Formula, Symmetry, Functional, Result
C₁₆H₃₄N₆O₄S₂, P-1, HSE, calculated energy band gap 4.16 eV
Cu₃O₅Sr₂, Cmmm, r²SCAN, m*_DOS (electrons) 9.4 m_0; effective density of states at the conduction band edge at 300 K 7.3e+20 cm^-3; CB1–CB2 separation within the CBM spin channel 0.64 eV; hole eff. mass 0.72 m_0; hole density-of-states effective mass 3.4 m_0; effective DOS Nv (T = 300 K) 1.6e+20 cm^-3